Calculated properties

We ran transition-state theory on HSE06-D3(BJ)//r2SCAN+rVV10 on the reaction ZrCl4 → ZrCl3* + Cl* (dissociative adsorption) on bare α-quartz SiO2(0001), closed by siloxane bridges (1.44 nm² cell) (remark: r2SCAN+rVV10 missed its lab check on barriers; may be largely strain) and found that its log10 of the rate of crossing the barrier in s⁻¹ (from the gas at 1 Torr, per free site, 100 °C) is -44.8, its log10 of the rate of crossing the barrier in s⁻¹ (from the gas at 1 Torr, per free site, 200 °C) is -35.3, its log10 of the rate of crossing the barrier in s⁻¹ (from the gas at 1 Torr, per free site, 300 °C) is -29.0, its log10 of the rate of crossing the barrier in s⁻¹ (from the gas at 1 Torr, per free site, 400 °C) is -24.5, its log10 of the rate constant of crossing the barrier in s⁻¹ (from the adsorbed state, 100 °C) is -40.5 and its log10 of the rate constant of crossing the barrier in s⁻¹ (from the adsorbed state, 200 °C) is -29.5.
When monoclinic (P21/c) ZrO2 with Al on 3.12% of the cation sites and V on 3.12% of the cation sites (stress-free, one quasi-random Zr30AlVO64 cell) is calculated with r2SCAN+rVV10, the mean static permittivity (at fixed strain) is 20.6, the lowest principal static permittivity (at fixed strain) is 16.7, the middle principal static permittivity (at fixed strain) is 21.5 and the highest principal static permittivity (at fixed strain) is 23.4.
We ran hybrid DFT (HSE06) on the point defect F_O in hafnon (HfSiO4) (total magnetization (μB): 0 for q = +1, 1 for q = 0) (remark: one charge is never the lowest (negative U); from an extrapolated curve; such values missed their lab check) and found that its relaxation energy (charge 0, from the geometry of charge +1) is 2.46 eV.
We ran rev-vdW-DF2 on the dissociation step Ti(C6H6)2(a) → Ti(C6H6)(a) + C6H6(a) on the Si-terminated C49-TiSi2(021) slab (bulk cell with a < c < b) (remark: this method puts whole depositions too far uphill) and found that its reaction energy (each species adsorbed separately) is -2.13 eV.
We ran RPBE//rev-vdW-DF2 on the reaction Ru(Me-amd)2(CO)2* → Ru(Me-amd)(CO)2* + Me-amd* on Al-terminated RuAl(100) precovered with 4.3 C2H5 per nm² (1.61 nm² cell, Me-amd: N,N'-dimethylacetamidinate) (remark: the barrier may be too high, as the path starts above the reactants' lowest state; only an estimate, as no saddle converged; it binds differently on the clean surface; the clean surface's value is doubtful) and found that its energy of the transition state less that on the clean surface, both relative to the gas is 3.59 eV.
We ran DD-r2SCAN on the point defect Te_i in zincblende CdTe (F-43m) (total magnetization (μB): 1 for q = +1, 0 for q = 0) and found that its transition level above valence band (+1/0) is 0.42 eV and its transition level below conduction band (+1/0) is 1.38 eV.
When the band of the Al-C stretch of CH3 bonded to Al (one mode per cell) at the reacting site before the step AlMe2* → AlMe* + Me* (earlier: AlMe3 monomer dissociates at its bond to Me) on clean amorphous InGaZnO4 surface (A_cell = 1.2 nm²) is calculated with rev-vdW-DF2 (remark: not checked against measurements; one small patch, and a learned potential made the glass), the infrared intensity (per cell, field normal to the surface) is 3.1 km/mol.
When Ag on Ga's site in wurtzite GaN (P63mc) (charge -1, spin 1/2, about C3v symmetry) is calculated with hybrid DFT (HSE06), the net spin on all the Ag atoms is 0.32 electrons, the net spin on all the Ga atoms is 0.00 electrons and the net spin on all the N atoms is 0.68 electrons.
We ran DFT (r2SCAN) on hcp Ru (11-24)[1-100] symmetric tilt grain boundary containing Ge (replacing the least crowded ruthenium atom, one solute atom for every 0.65 nm²) (remark: this method missed its lab check) and found that its segregation energy from a substitutional site in bulk Ru (negative if bound) is -0.52 eV.
We ran r2SCAN+rVV10 on the reaction Si-O + CH3OH → Si-OCH3 + H-O of one molecule with one Si-O bond in borophosphosilicate glass (BPSG) with 3 B and 2 P atoms per 14 Si atoms (Si28B6P4O75 cell) (attack on Si bonded to 4 O, cleaving one typical 1.62 Å bond to O that bridges 2 Si at 143°) (remark: the glass is a bond-switching model) and found that its zero-point correction to the energy of the molecule beside the bond before it reacts (relative to the free gas and the empty glass) is 0.10 eV, its zero-point correction to the transition-state energy (relative to the free gas and the empty glass) is -0.01 eV and its zero-point correction to the reaction energy (from the free gas and the empty glass) is 0.08 eV.
We ran PBEsol on HSE06 geometries on the point defect Hf_Ga in zincblende GaP (F-43m) (charge -1, spin 1, about C3v symmetry, nucleus: Ga with 4 P at 2.35 to 2.36 Å, 7.73 Å from the atom with the most spin, mean of 6 alike) (remark: rough, as it's sensitive to the k-mesh; the isotropic part lacks core polarization) and found that its isotropic ⁶⁹Ga hyperfine coupling a is 9.76 MHz and its axial ⁶⁹Ga hyperfine coupling b (A∥ = a + 2b) is 0.38 MHz.
We ran DD-PBE0 on HSE06 geometries on a nearest-neighbor N_O–Vac_O pair in ZrSiO4 (I41/amd) (charge +2, spin 1/2, about Cs symmetry, nucleus: Si with 3 O at 1.63 Å and 1 N at 1.77 Å, 1.77 Å from the atom with the most spin) and found that its net spin on the atom (in its Voronoi cell) is 0.013 electrons.
We ran rev-vdW-DF2 on the reaction Al(N(CH3)2)2(iPr-amd)* → Al(N(CH3)2)(iPr-amd)* + N(CH3)2* on Al/Cu-terminated θ-CuAl2(101) (iPr-amd: N,N'-diisopropylacetamidinate) (remark: this method missed its lab check) and found that its activation barrier from the adsorbed reactant is 0.21 eV and its energy of the transition state relative to the gas-phase reactant is -1.77 eV.
When the reaction Si-H* + SiH2(NHtBu)2 → Si-NHtBu* + SiH3(NHtBu) (ligand's swap with surface hydrogen) on (2×1) dimer reconstruction of silicon (100) bearing one chemisorbed hydrogen atom on each dimer atom (lateral cell size 1.18 nm²) is calculated with r2SCAN+rVV10, the length of the new Si-N bond in the product is 1.73 Å.
We ran ωB97M-V/SMD//B3LYP-D4 on the intermediate in the aqueous oxidation of the Si-Si bond of Si(SiH3)(OH)2-SiH3 (a cluster model of silicon) by HO2⁻ (1 further explicit water, etchant at 1 mol/L, multistep oxidation; at this point: adduct) and found that its Si-Si Wiberg bond order (bond to the leaving group) is 0.88, its intrinsic atomic orbital charge on the central Si is 1.15 e and its intrinsic atomic orbital charge on the leaving Si is 0.26 e.
When a Ga atom (bonded to 4 O; 3.72 Å from the defect) at interstitial H (charge -1; as a hydroxyl; nearest metals Ga at 2.4 Å, Ga at 2.4 Å, Ga at 2.9 Å, Ga at 3.3 Å and Ga at 3.4 Å) in amorphous Ga2O3 is calculated with DFT (r2SCAN) (remark: not checked against measurements; a learned potential made the glass; metals trap two of the electrons; includes a lasting rearrangement of the glass; without the cell's charged background, about 0.2 eV higher per unit of positive charge; with the core hole its sign may differ), the initial-state Ga 1s binding-energy shift (relative to its element's mean in the defect-free film) is -0.23 eV and the initial-state Ga 1s binding-energy shift (relative to the same atom without the defect) is -0.44 eV.
We ran r2SCAN+rVV10 on a free-standing (011) film of 8 cation layers cut from polar orthorhombic (Pca21) Hf0.5Zr0.5O2 (polar axis c, Hf and Zr in alternate planes, 1×2 cell, with 3 × (OH⁻ added on the positive face and H⁺ added on the negative face) per 75 Å² cell) (remark: not checked against measurements; it may have no barrier to the lower form; only metastable) and found that its mean bond length of OH bound to 2 cations (at the polarization's negative face) is 2.24 Å.
When SiH2SiH2* + SiH3* formation from SiH3SiH2SiH2* on the (210) plane of HfSi with a terminating Si layer (unit cell edges b < c < a) is calculated with optB88-vdW//rev-vdW-DF2 (remark: not checked against measurements; an adsorbate has partly split), the reaction energy (each species adsorbed separately) is -0.24 eV.
When an O vacancy close to the o-Hf0.5Zr0.5O2(100)/a-SiO2 heterointerface (0.7 Å from interface 1, on the orthorhombic Hf0.5Zr0.5O2 side) is calculated with TASK (remark: one site in one model; a metastable level in HSE06; the defect moves or rebonds away from this site; the same calculation in HSE06 missed its lab check), the transition level above valence band of orthorhombic Hf0.5Zr0.5O2 (+2/+1) is 4.44 eV.
When diffusion of the interstitial F along the coincidence interface of Al-terminated θ-CuAl2(001) with O-terminated α-quartz SiO2(0001) (3:5 supercell match, relative rotation 15°, with the strain (3.5% and -0.4%) applied to SiO2) is calculated with RPBE (remark: the same calculation in r2SCAN missed its lab check; an idealized interface), the segregation energy from the same defect in bulk CuAl2 (negative if bound) is -1.80 eV.
When the reaction PH2* + H* → PH* + H2(g) (elimination from an adsorbed fragment; the group's H leaves with the other site's H) at two bonded surface atoms (Ge-PH2 and Ge-H) on otherwise H-covered Ge(110) (1.36 nm² cell) is calculated with r2SCAN+rVV10, the H-H distance at the transition state (a bond that the reaction forms) is 0.78 Å, the P-H distance at the transition state (a bond that the reaction breaks) is 2.33 Å, the Ge-H distance at the transition state (a bond that the reaction breaks) is 2.38 Å and the lower bound on the transition state's imaginary frequency is 290 cm-1.
We ran harmonic transition-state theory on rev-vdW-DF2 on SiHCl3(ads) → SiHCl2(ads) + Cl(ads) on Si-terminated RhSi(011), MnP structure with axes b < a < c, at an F precoverage of 10.1 nm⁻² (lateral cell area: 1.58 nm²) (remark: this method missed its lab check on clean surfaces' barriers; the layer has a lower arrangement that the search missed; the surface itself rearranges; counts from the reactant's rearranged layer; the top may be too high, as its layer is in a higher form than the reactant's; may include a further rebuilding of the surface) and found that its log10 of the reaction probability per collision from the gas (300 °C, if the layer doesn't block it) is -17.5.
We ran DFT (r2SCAN) on an In atom (bonded to 4 O; to 5 O without the defect; 2.49 Å from the defect) at an O vacancy holding one H (charge +1; as H on metal; the missing O was bonded to 3 In and 1 Ga; nearest metals Ga at 1.8 Å, In at 2.2 Å, In at 2.5 Å, In at 2.8 Å and In at 3.6 Å) in a-InGaZnO (In:Ga:Zn = 10:1:1) (remark: not checked against measurements; a learned potential made the glass; the structure isn't a minimum in HSE06; without the cell's charged background, about 0.2 eV higher per unit of positive charge; with the core hole its sign may differ) and found that its initial-state In 1s binding-energy shift (relative to its element's mean in the defect-free film) is 0.42 eV and its initial-state In 1s binding-energy shift (relative to the same atom without the defect) is 0.20 eV.
When Co(CO)3(NO)(a) → Co(CO)2(NO)(a) + CO(a), CoSi2(110), Co/Si termination is calculated with optB88-vdW//rev-vdW-DF2 (remark: this method puts whole depositions too far uphill; a bond is so stretched that an adsorbate may be little more than its pieces; a ligand is bound by another atom than usual), the reaction energy (each species adsorbed separately) is -0.73 eV.
When initially clean Ir(111) after adsorption of 15.7 O atoms per nm² (A = 0.76 nm² per surface cell) is calculated with r2SCAN+rVV10 (remark: a rebuilt layer, which a real surface needn't reach), the mean Bader charge (added O bonded to 3 Ir) is -0.80 e and the mean O-Ir bond length (added O bonded to 3 Ir) is 2.009 Å.
We ran HSE06//r2SCAN+rVV10 on the removal of one surface atom as AlBr3(g) on otherwise bare amorphous Al2O3 slab carrying 2.7 adsorbed HBr per nm² (A = 1.11 nm² per surface cell) (remark: not checked against measurements; a rebuilt layer, which a real surface needn't reach; an upper bound; one patch of a glass that a learned potential made) and found that its removal energy (at the easiest site found, with any ligands taken from the surface) is 6.38 eV.
We ran PBEsol on HSE06 geometries on a nearest-neighbor Al_Mg–Ti_Mg pair in MgO (Fm-3m) (charge +1, spin 1, about C2v symmetry, nucleus: O with 5 Mg at 2.08 to 2.12 Å and 1 Ti at 2.14 Å, 2.14 Å from the atom with the most spin, mean of 2 alike) (remark: the sign means little, as η is near 1) and found that its quadrupole coupling eQVzz/h of ¹⁷O is -0.51 MHz.
We ran LAK on r2SCAN geometries on a Zn atom (bonded to 4 O; 3.64 Å from the defect) at an O vacancy (charge 0; the missing O was bonded to 1 In, 1 Ga and 1 Zn; nearest metals In at 1.8 Å, Ga at 2.5 Å, Zn at 2.6 Å, Zn at 2.7 Å and In at 3.3 Å) in a-InGaZnO (In:Ga:Zn = 3:2:1) (remark: such values missed their lab check; a learned potential made the glass; it may ionize in a larger cell; the sign means little, as η is near 1) and found that its quadrupole coupling C_Q of ⁶⁷Zn is 18.7 MHz.
We ran rev-vdW-DF2 on Al(CH3)3 on (CH3)3CN-precovered Mo(321) (3.0 (CH3)3CN/nm²) (lateral cell area: 1.67 nm²) (remark: this method missed its lab check on clean surfaces; it may split as it lands; an adsorbed state may be short-lived; the layer has a lower arrangement that the search missed; the search may have missed a lower arrangement of the layer; the clean surface's cell may differ in width) and found that its change in adsorption energy from the clean surface (positive if weaker) is 1.34 eV.
We ran hybrid DFT (HSE06) on the point defect Pd_i in rocksalt PbS (each chemical potential set to the energy per atom of the pure element) (remark: a lower state may be missing; a hybrid suits this metal reservoir poorly; not checked against measurements) and found that its formation energy with Fermi level in mid gap is 0.69 eV, its most stable charge with Fermi level in mid gap is 0.00 e and its formation energy with Fermi level at valence band top (charge 0) is 0.69 eV.
When the third transition state in the aqueous cleavage of the Al-N bond of AlF2(H2O)-NHAl(OH)2(H2O) (a cluster model of AlN) by HF2⁻ (3 further explicit waters, etchant at 1 mol/L, a path on which the metal first binds the new group; at this point: Al-N breaks) is calculated with B3LYP-D4/C-PCM, the Al-N distance (bond to the leaving group) is 2.868 Å and the magnitude of the imaginary frequency is 132 cm-1.
When Ru on Zr's site in monoclinic ZrO2 (P21/c) (charge +2, spin 1, about C1 symmetry, nucleus: O with 1 Ru at 1.99 Å and 2 Zr at 2.12 to 2.13 Å, 1.99 Å from the atom with the most spin) is calculated with PBEsol on HSE06 geometries (remark: the ground state is unsure), the isotropic ¹⁷O hyperfine coupling a is -3.81 MHz, the axial ¹⁷O hyperfine coupling b (A∥ = a + 2b) is -3.96 MHz, the quadrupole coupling eQVzz/h of ¹⁷O is -5.59 MHz and the net spin on the atom (in its Voronoi cell) is 0.052 electrons.